Formula  Symmetry  Theory  Electron effective mass m* [mₑ]
Ge2SSe  P21/m  DFT (LDA)  0.24